Task: estimate the PET-OMAD-S (machine-learned potential) result for the (010) surface of NaHClBr (Cm, monoclinic) (thickness t = 6.6 Å).
Answer: surface energy 0.13 J/m²

Task: estimate the DFT (r2SCAN) result for a thin (101̄0)-oriented layer of MgAl₂B₆ (t_film ≈ 14 Å, surface ∥ parent {11-20}_hex) (remark: doubtful).
Answer: work function 5.14 eV